Computed values

r²SCAN run on Ga8NiZr2 in P4/mmm finished: average Bader volume of Zr = 14.7 Å^3, average Bader volume of Ni = 13.5 Å^3, average Bader volume of Ga = 17.2 Å^3
r²SCAN run on Ru5MgY2Si2 in P4/mbm finished: principal component of the electric field gradient at the yttrium site = 9.21 ×10²¹ V/m², asymmetry parameter η of the Y EFG tensor = 0.46, principal component of the electric field gradient at the magnesium site = -0.23 ×10²¹ V/m², asymmetry parameter η of the Mg EFG tensor = 0.00, Mg NQCC (absolute value) = 1.09 MHz, highest-frequency Mg NQR line = 0.326 MHz
r²SCAN run on PtTmGe2 in Immm finished: interband imaginary permittivity ε″ at 3 eV = 15, interband imaginary permittivity ε″ at 5 eV = 10
r²SCAN run on Ac2TlRb3O6 in C2/m finished: me* = 0.52 m_e
r²SCAN run on FrBiS2O8 in R-3 finished: in-plane (ab) electron effective mass = 0.82 m_e, electron effective mass along the c axis = 1.4 m_e
r²SCAN run on UO2(IO3)2 in P21/c finished: shear modulus = 20.4 GPa, elastic modulus (E) = 49.0 GPa, Poisson's ratio = 0.20, density = 5.75 g cm⁻³, inverse volume compressibility = 24.5 GPa, elastic anisotropy (universal index) = 4.9; vs experiment: UO2(IO3)2 (orthorhombic): density = 5.2 g/cm³
r²SCAN+rVV10 run on Sn3Y8GeTe4 in R-3m finished: number of electrons in occupied 4s states per Ge atom = 1.4, centre of gravity of the occupied Ge 4s states with respect to the Fermi energy = -7.89 eV, number of electrons in occupied 4p states per Ge atom = 3.3, centre of gravity of the occupied Ge 4p states with respect to the Fermi energy = -1.46 eV, number of electrons in occupied 5s states per Te atom = 1.7, centre of gravity of the occupied Te 5s states with respect to the Fermi energy = -11.96 eV
r²SCAN run on AlIn2Ag4Sr in R-3m finished: E_form = -0.15 eV/atom
r²SCAN run on NiTa2Ge in P2_1/m finished: density of states at the Fermi level = 0.69 per eV per atom
r²SCAN run on Pt6Ni2Mo in C2/m finished: small-sphere absorption in water over the 400–700 nm range = 9.5 μm²/μm³, small-sphere absorption in water over the 700–1350 nm range = 2.2 μm²/μm³
r²SCAN+rVV10 run on MgBaSb2 in I4/mmm finished: ε1 at 633 nm = 5.5, optical dielectric constant (imaginary part, 633 nm) = 2.8
r²SCAN+rVV10 run on NiY2Sb4 in P-4m2 finished: CIE L* = 74, a* value = 8, b* (CIELAB color) = 10, C* (CIELAB color) = 13
r²SCAN run on SnSc4Ge2 in I-42d finished: reflectance at a wavelength of 450 nm = 46 %, reflectance at a wavelength of 550 nm = 48 %, reflectance at a wavelength of 633 nm = 50 %, reflectance at a wavelength of 650 nm = 49 %
r²SCAN run on AgHf2N in Cmcm finished: unscreened free-carrier plasma energy ħω_p = 3.21 eV, lowest principal unscreened plasma frequency = 2.40 eV, lowest plasmon frequency = 15.07 eV, plasmonic figure of merit −ε′/ε″ at 633 nm = 0.09, αs (opaque sample) = 44 %, daylight transmission at 10 nm thickness = 25 %
r²SCAN run on Zn23La6Ge in Fm-3m finished: number of electrons in occupied 5d states per La atom = 3.1, centre of gravity of the occupied La 5d states with respect to the Fermi energy = -1.93 eV, number of electrons in occupied 4f states per La atom = 0.2, centre of gravity of the occupied La 4f states with respect to the Fermi energy = -1.36 eV, number of electrons in occupied 3d states per Zn atom = 10, centre of gravity of the occupied Zn 3d states with respect to the Fermi energy = -7.43 eV
r²SCAN+rVV10 shifted to the HSE06 gap run on C16H13N3O3 in R3 finished: threshold energy for direct absorption of 1 per micrometer = 3.81 eV, calculated onset energy in excess of the band gap Eg = 0.01 eV, threshold energy for direct absorption of 10 per micrometer = 3.97 eV, direct-transition absorption coefficient α(589 nm) = 0.00 per μm, ideal PCE at 0.5 μm absorber thickness (direct transitions only) = 0.2 %
r²SCAN run on ammonium dihydrogen arsenate in I-42d finished: me* = 0.54 m_e
r²SCAN run on Zr2ON2 in P1 finished: elastic modulus c24 = 0.6 GPa, elastic modulus c25 = 0.4 GPa, elastic modulus c26 = -7.0 GPa, elastic modulus c34 = -0.3 GPa, elastic modulus c35 = -0.9 GPa, elastic modulus c36 = 7.5 GPa
r²SCAN+U run on CeAgNa2Br6 in C2 finished: average Bader volume of Na = 9.7 Å^3, average Bader volume of Ag = 20.8 Å^3, average Bader volume of Ce = 21.0 Å^3, average Bader volume of Br = 41.0 Å^3
r²SCAN+rVV10 run on MoW3Se8 in P-6m2 finished: shear modulus = 37.2 GPa, elastic modulus (E) = 90.0 GPa, Poisson's ratio = 0.21, density = 8.57 g cm⁻³, inverse volume compressibility = 38.9 GPa, elastic anisotropy (universal index) = 4.4
r²SCAN run on SnRhLa4 in P2_1/m finished: atomic volume = 32.4 Å^3/atom
r²SCAN run on Zn5Ho4Ge6 in Cmc2_1 finished: number of electrons in occupied 4p states per Ge atom = 3.5, centre of gravity of the occupied Ge 4p states with respect to the Fermi energy = -3.15 eV
r²SCAN+U run on Sr2FeP3O12 in C2/c finished: shear modulus = 38.8 GPa, elastic modulus (E) = 97.1 GPa, Poisson's ratio = 0.25, density = 3.71 g cm⁻³, inverse volume compressibility = 61.8 GPa, elastic anisotropy (universal index) = 0.69
r²SCAN+rVV10 run on Cs6MnTe4 in P63mc finished: E_form = -1.20 eV/atom
r²SCAN run on V3Sc2Ge4 in P2_1/c finished: number of electrons in occupied 3d states per Sc atom = 2.0, centre of gravity of the occupied Sc 3d states with respect to the Fermi energy = -2.11 eV, number of electrons in occupied 3d states per V atom = 4.0, centre of gravity of the occupied V 3d states with respect to the Fermi energy = -1.69 eV, number of electrons in occupied 4s states per Ge atom = 1.4, centre of gravity of the occupied Ge 4s states with respect to the Fermi energy = -9.25 eV
r²SCAN run on Hf3Zr6N in Cmc21 (remark: metallic, and in good metals electrons carry most of the heat) finished: Pugh ratio (K/G) = 1.86, longitudinal elastic wave velocity (vl) = 4.70 km s⁻¹, transverse acoustic velocity = 2.63 km s⁻¹, vm = 2.93 km s⁻¹, θ_Debye = 315 K, amorphous limit of the lattice thermal conductivity = 0.72 W/(m K)
r²SCAN run on Pa2AgLiO6 in R3 finished: energy separation ΔE to the next valence band = 0.19 eV
HSE06 run on InZnCl3 in Cc finished: calculated bandgap energy = 4.39 eV
r²SCAN+rVV10 run on C16H14CuO6 in P2_1/c finished: E_form = -0.33 eV/atom
r²SCAN+rVV10 run on beta-gallium(II) sulfide finished: in-plane (ab) electron effective mass = 0.45 m_e, electron effective mass along the c axis = 0.77 m_e
r²SCAN run on CeNiSn in P63/mmc finished: density of states at the Fermi level = 1.12 per eV per atom
r²SCAN shifted to the HSE06 gap run on barium hexafluorogermanate in R-3m finished: n(E ⊥ c) at 589 nm = 1.49, real part of the refractive index for E ∥ c at 589 nm = 1.50